Computed values

r2SCAN+rVV10 predicts that the etch step (*Si)GeH(OH)2 + HF(g) → *SiH + GeHF(OH)2(g) (HF breaking the last Ge-Si back bond) on Si(111) covered by 1 ML H (one per top Si atom) (1.15 nm² cell) has a zero-point correction to the activation barrier (from the adsorbed state) of -0.15 eV, a zero-point correction to the transition-state energy (relative to the separated reactants) of -0.05 eV, a zero-point correction to the adsorption energy before reaction of 0.1 eV and a zero-point correction to the reaction energy (from the separated reactants to the separated products) of 0.00 eV.
r2SCAN+rVV10 gives the reaction SiH3CH3(g) → SiH2CH3* + H* (dissociative adsorption) at two bonded surface atoms (bare Ge and bare Ge) on otherwise H-covered Si(110) (1.25 nm² cell) a zero-point correction to the activation barrier (from the adsorbed state) of -0.02 eV, a zero-point correction to the transition-state energy (relative to the separated reactants) of 0.00 eV, a zero-point correction to the adsorption energy before reaction of 0.03 eV and a zero-point correction to the reaction energy (from the separated reactants to the product) of 0.05 eV.